Calculations on ordered In0.6Al0.4P0.8Sb0.2 (Cm) with PET-OMat-S+D3(BJ) (machine-learned potential) yield a bulk modulus of 65 GPa.
Calculations on Bi substituting for Zn in CdZnSeTe (R3m) (1 in 7) with LDA yield a substitution energy of 1.53 eV.